{"formula": "orthorhombic PdSi", "case": "(100) biaxial strain, ε = -2.4%", "xc": "optB88-vdW", "near-Fermi-level density of states (DOS, window half-width ≈ 0.2 eV) [states/eV per atom]": 0.274}
{"formula": "AuSrSb", "sg": "P-6m2", "case": "+1.6% [11-20] uniaxial strain", "xc": "DFT (PBEsol)", "near-Fermi-level density of states (DOS, window half-width ≈ 0.2 eV) [states/eV per atom]": 0.188, "E_strain [meV atom⁻¹]": 2.104, "tension-positive uniaxial stress [GPa]": 1.606}